Simulation summary

V_OH defect (one H inside an O vacancy) in a-In-Ga-Zn-O with In:Ga:Zn = 2:3:1, 24 sampled electron trap sites, EF at the CBM by DD-PBE0 (remark: a learned potential made the glass; not checked against measurements) -> site fraction with stable q = +1 67 %, site fraction with stable q = -1 33 %
V_OH defect (one H inside an O vacancy) in a-In-Ga-Zn-O with In:Ga:Zn = 1:1:4, 18 sampled electron trap sites, EF at the CBM by r2SCAN (remark: a learned potential made the glass; not checked against measurements) -> site fraction with stable q = +1 100 %